DFT results

formula	case	functional	remark	result
the gas-phase insertion ScBr3 + SiH2 → Sc(SiH2Br)Br2	-	ωB97X-D3(BJ)	-	distance between the Sc and Br atoms of the reacting bond in the first reactant 2.41 Å; first-reactant Mayer bond order for the Sc–Br bond that undergoes reaction 1.12; first reactant's Hirshfeld charge on scandium 0.59 e
gaseous ScBr⁺	doublet, cation of: scandium monobromide	ωB97X-D3(BJ)	-	internuclear separation R(Sc–Br) 2.367 Å
homogeneous gas reaction in which ScBr3 and AlH(CH3)2 swap ligands to yield ScHBr2 and Al(CH3)2Br	-	ωB97X-D3(BJ)	-	distance between the Sc and Br atoms of the reacting bond in the first reactant 2.41 Å; first-reactant Mayer bond order for the Sc–Br bond that undergoes reaction 1.12; first reactant's Hirshfeld charge on scandium 0.59 e; reacting Al-H bond distance in reactant 2 1.59 Å; MBO(Al–H) for the reacting bond in the second reactant 0.94; Hirshfeld charge on Al in the second reactant 0.55 e
gaseous ScBr	-	PBE0-D3(BJ)	a ground state's spin is unsure	Sc-Br bond length (central atom to ligand) 2.406 Å; q(Sc) of the central atom, IAO 0.43 e; QTAIM charge on the central Sc 0.70 e